{"compound": "rhombohedral antimony tritelluride", "system": "B substitutional on Sb (B_Sb)", "method": "hybrid DFT (HSE06)", "distance from the B atom to its nearest neighbour, Te (charge 0) [Å]": 2.17, "displacement of the B atom from the lattice site (charge 0) [Å]": 1.28}
{"compound": "α-germanium(II) telluride", "space_group": "R3m", "system": "B substitutional on Ge (B_Ge)", "method": "DD-RSH-CAM", "distance from the B atom to its nearest neighbour, Te (charge +1) [Å]": 2.20, "displacement of the B atom from the lattice site (charge +1) [Å]": 1.11, "distance from the B atom to its nearest neighbour, Te (charge 0) [Å]": 2.26, "displacement of the B atom from the lattice site (charge 0) [Å]": 0.86, "distance from the B atom to its nearest neighbour, Te (charge -1) [Å]": 2.41, "displacement of the B atom from the lattice site (charge -1) [Å]": 0.46}